Computed values

RPBE+D4 run on bulk diffusion of Ru in Cu (remark: the same calculation in r2SCAN missed its lab check) finished: Ru_Cu–V_Cu pair migration barrier = 1.23 eV